compound, space group, system, method, remark, result
c-In2O3, -, "vanadium replacing In, substitutional on Wyckoff letter d (multiplicity 24), surrounded by 6 oxygen atoms averaging 2.19 Å away", r2SCAN with HSE06 band edges + a polaron self-interaction correction, less sure for a partly filled d or f shell; the host's gap may be too narrow; this method missed its lab check, charge-state transition level (2+/+) referenced to the VBM 1.68 eV; charge-state transition level (2+/+) under the CBM 0.93 eV
sinoite (Si2ON2), -, Ta replacing Si, HSE06, "spin-orbit coupling matters here, and is left out; less sure for a partly filled d or f shell; the host's gap may be too narrow; this method missed its lab check", charge-state transition level (+/0) referenced to the VBM 3.76 eV; charge-state transition level (+/0) under the CBM 2.83 eV; charge-state transition level (0/2-) referenced to the VBM 5.12 eV; charge-state transition level (0/2-) under the CBM 1.47 eV
zinc blende Ge0.5Si0.5, -, Re replacing Ge, HSE06, "spin-orbit coupling matters here, and is left out; less sure for a partly filled d or f shell", charge-state transition level (0/-) referenced to the VBM 0.10 eV; charge-state transition level (0/-) under the CBM 0.99 eV
monoclinic HfO2, P21/c, "interstitial Ta, net spin 1 μB at charge 0 and 0 μB at charge -1", HISS, this method missed its lab check, charge-state transition level (0/-) referenced to the VBM 5.81 eV; charge-state transition level (0/-) under the CBM 0.77 eV
4H-SiC, "P63mc, No. 186", "La replacing Si, Wyckoff 2a site, 4-fold coordinated by C, mean neighbour distance 1.88 Å", G0W0 from r2SCAN + r2SCAN relaxation energies, less sure for a partly filled d or f shell; the host's gap may be too narrow; not converged with the cell's size; not checked against measurements, charge-state transition level (0/-) referenced to the VBM 1.29 eV
Si_S defect in a free-standing 1T-HfS2 monolayer, -, -, r2SCAN+rVV10+SOC, "a shallow level, mostly set by the cell's size; depends on the cell's size; one charge is never the lowest in HSE06 (negative U); such values missed their lab check", charge-state transition level (2+/+) referenced to the VBM 0.99 eV; charge-state transition level (2+/+) under the CBM 0.57 eV; ε(+2/+1) vs. vacuum -5.65 eV
beta-Ga2O3, -, "N replacing O, energetically preferred configuration in each charge state", DD-r2SCAN, not checked against measurements, "charge-state transition level (+/0) referenced to the VBM 2.01 eV; pressure dependence of the (+1/0) level above EV, d(ET − EV)/dP -8 meV/GPa; pressure derivative of the (+1/0) level depth below the conduction-band minimum 53 meV/GPa"
beta-Si3N4, "P63/m, No. 176", La replacing Si, G0W0 from r2SCAN + r2SCAN relaxation energies, less sure for a partly filled d or f shell; the host's gap may be too narrow; not converged with the cell's size; not checked against measurements, charge-state transition level (0/-) referenced to the VBM 2.19 eV
diamond cubic Si, Fd-3m, "B on Si's site next to In on Si's site, net spin 0 μB at charge 0 and 1 μB at charge -1", DD-r2SCAN, the spin is unsure, charge-state transition level (0/-) referenced to the VBM 0.21 eV; charge-state transition level (0/-) under the CBM 0.94 eV
t-ZrO2, -, Pt replacing Zr, G0W0 from r2SCAN + r2SCAN relaxation energies, "spin-orbit coupling matters here, and is left out; less sure for a partly filled d or f shell; the host's gap may be too narrow; not converged with the cell's size; not checked against measurements", charge-state transition level (+/0) referenced to the VBM 1.49 eV; charge-state transition level (0/2-) referenced to the VBM 3.07 eV; charge-state transition level (2-/4-) referenced to the VBM 4.22 eV
single Cu interstitial in low-density amorphous SiO2, -, average of the lowest-energy sites of the cells, PBEsol on r2SCAN geometries, not checked against measurements; the glass is a bond-switching model, charge-state transition level (+/-) referenced to the VBM 3.91 eV
O interstitial in amorphous Ga-Zn-O (Ga:Zn = 5:1), -, "at a site where it rests at charge 0 as a peroxide ion, with O bonded to Ga at 1.89 Å, and O bonded to Ga at 1.93 Å, Ga at 1.96 Å", r2SCAN, "a learned potential made the glass; not checked against measurements, and a related check on crystals missed; one site in one model", charge-state transition level (0/2-) referenced to the VBM 1.07 eV
wurtzite AlN, -, "C interstitial defect, μ_tot(q = +1) = 1 μB, μ_tot(q = 0) = 2 μB", HSE06, the spin is unsure, charge-state transition level (+/0) referenced to the VBM 2.82 eV; charge-state transition level (+/0) under the CBM 2.78 eV
Ag on Te's site in free-standing monolayer 2H-MoTe2, -, -, r2SCAN+rVV10+SOC, such values missed their lab check, charge-state transition level (+/0) referenced to the VBM 0.15 eV; charge-state transition level (+/0) under the CBM 0.88 eV; ε(+1/0) vs. vacuum -4.79 eV; charge-state transition level (0/-) referenced to the VBM 0.78 eV; charge-state transition level (0/-) under the CBM 0.25 eV; ε(0/-1) vs. vacuum -4.16 eV
N_S in free-standing monolayer 2H-MoS2 under 2% biaxial compressive strain, -, -, dielectric-dependent range-separated hybrid r2SCAN, such values missed their lab check, charge-state transition level (+/0) referenced to the VBM 0.10 eV; charge-state transition level (+/0) under the CBM 2.91 eV; ε(+1/0) vs. vacuum -6.47 eV; charge-state transition level (0/-) referenced to the VBM 1.31 eV; charge-state transition level (0/-) under the CBM 1.70 eV; ε(0/-1) vs. vacuum -5.27 eV
interstitial Mo in amorphous Ta2O5, -, average of the lowest-energy sites of the cells, PBEsol on r2SCAN geometries, not checked against measurements; a learned potential made the glass, charge-state transition level (6+/5+) referenced to the VBM 1.59 eV; charge-state transition level (5+/4+) referenced to the VBM 2.10 eV; charge-state transition level (4+/+) referenced to the VBM 2.40 eV; charge-state transition level (+/0) referenced to the VBM 3.00 eV
interstitially incorporated Ca in H-containing amorphous SiBCN (8% H), -, average of the lowest-energy sites of the cells, r2SCAN+rVV10 on r2SCAN geometries, "not checked against measurements; the glass is a bond-switching model; the guest binds to a flaw of the glass in some cells; a charge between them is left out, as it didn't stay on the guest", charge-state transition level (2+/0) referenced to the VBM 0.35 eV
α-Al2O3, "R-3c, No. 167", "Ta replacing Al, energetically preferred configuration in each charge state", HSE06, not checked against measurements, "charge-state transition level (2+/+) referenced to the VBM 4.42 eV; pressure dependence of the (+2/+1) level above EV, d(ET − EV)/dP -2 meV/GPa; pressure derivative of the (+2/+1) level depth below the conduction-band minimum 53 meV/GPa"
α-GeTe, R3m, interstitial Mn, HSE06, "a lower state may be missing; spin-orbit coupling matters here, and is left out; less sure for a partly filled d or f shell; this method missed its lab check", charge-state transition level (2+/+) referenced to the VBM 0.48 eV; charge-state transition level (2+/+) under the CBM 0.25 eV
C_B–V_N complex in free-standing monolayer h-BN, -, -, HSE06, such values missed their lab check, charge-state transition level (2+/+) referenced to the VBM -0.73 eV; ε(+2/+1) vs. vacuum -7.30 eV; charge-state transition level (+/0) referenced to the VBM 1.66 eV; ε(+1/0) vs. vacuum -4.91 eV; charge-state transition level (0/-) referenced to the VBM 5.26 eV; ε(0/-1) vs. vacuum -1.31 eV
hexagonal GaN, -, "Mg–F defect pair (Mg_Ga–F_i), energetically preferred configuration in each charge state", DD-r2SCAN, not checked against measurements, "charge-state transition level (-/2-) referenced to the VBM 1.65 eV; pressure dependence of the (-1/-2) level above EV, d(ET − EV)/dP -3 meV/GPa; pressure derivative of the (-1/-2) level depth below the conduction-band minimum 41 meV/GPa"
wurtzite CdSe, -, P replacing Cd, DD-RSH-CAM, "spin-orbit coupling matters here, and is left out", charge-state transition level (3+/+) referenced to the VBM 0.66 eV; charge-state transition level (3+/+) under the CBM 1.44 eV; charge-state transition level (+/0) referenced to the VBM 1.88 eV; charge-state transition level (+/0) under the CBM 0.22 eV
low quartz (SiO2), -, Zn interstitial defect, r2SCAN with HSE06 band edges, a lower state may be missing; an unsure finite-size correction; a charge may not be stable; the host's gap may be too narrow, charge-state transition level (2+/+) referenced to the VBM 4.58 eV; charge-state transition level (2+/+) under the CBM 3.22 eV
cubic diamond (C), -, substitutional Pt atom, DD-RSH-CAM, "not converged with the cell's size; spin-orbit coupling matters here, and is left out; less sure for a partly filled d or f shell; a charge may not be stable", charge-state transition level (-/2-) referenced to the VBM 5.46 eV; charge-state transition level (-/2-) under the CBM 0.10 eV
C_Se in free-standing monolayer 2H-WSe2 under 2% biaxial compressive strain, -, -, rev-vdW-DF2, such values missed their lab check, charge-state transition level (0/-) referenced to the VBM 1.01 eV; charge-state transition level (0/-) under the CBM 0.54 eV; ε(0/-1) vs. vacuum -4.23 eV; charge-state transition level (-/2-) referenced to the VBM 2.03 eV; charge-state transition level (-/2-) under the CBM -0.48 eV; ε(-1/-2) vs. vacuum -3.21 eV
HfZrO4, Cmmm, As on Hf's site, HSE06, the host's gap may be too narrow; this method missed its lab check, charge-state transition level (+/-) referenced to the VBM 2.76 eV; charge-state transition level (+/-) under the CBM 2.56 eV
As2Se3, C2/m, "N on Se's site, on the 4i site with 3 As neighbours at a mean 2.59 Å", r2SCAN+rVV10 with HSE06 band edges + a hydrogenic model with r2SCAN's band mass, this method missed its lab check, charge-state transition level (0/-) referenced to the VBM 0.00 eV; charge-state transition level (0/-) under the CBM 1.06 eV
ordered In0.75Al0.25As, "P-43m, No. 215", "Sb replacing Al, ordered alloy", r2SCAN+rVV10 with HSE06 band edges, "spin-orbit coupling matters here, and is left out", charge-state transition level (2+/+) referenced to the VBM 0.58 eV; charge-state transition level (2+/+) under the CBM 0.45 eV; charge-state transition level (+/0) referenced to the VBM 0.98 eV; charge-state transition level (+/0) under the CBM 0.06 eV
Ag on W's site in free-standing monolayer 2H-WS2, -, -, rev-vdW-DF2, such values missed their lab check, charge-state transition level (-/2-) referenced to the VBM 2.36 eV; charge-state transition level (-/2-) under the CBM -0.49 eV; ε(-1/-2) vs. vacuum -3.57 eV
trigonal Te, "P3121, No. 152", W interstitial defect, HSE06, "an unsure finite-size correction; a lower state may be missing; spin-orbit coupling matters here, and is left out; less sure for a partly filled d or f shell; this method missed its lab check", charge-state transition level (+/0) referenced to the VBM 0.35 eV; charge-state transition level (+/0) under the CBM 0.37 eV
"an extra Zn atom in amorphous SiO2 of ordinary density, built by bond switching", -, mean over cells' lowest sites, r2SCAN+rVV10 on r2SCAN geometries, not checked against measurements; the glass is a bond-switching model, charge-state transition level (2+/+) referenced to the VBM 2.40 eV; charge-state transition level (+/0) referenced to the VBM 2.49 eV
ordered Ge0.25Si0.75, "P-4m2, No. 115", "Mo replacing Ge, ordered alloy", r2SCAN with HSE06 band edges, less sure for a partly filled d or f shell; a charge may not be stable; this method missed its lab check, charge-state transition level (0/-) referenced to the VBM 0.90 eV; charge-state transition level (0/-) under the CBM 0.02 eV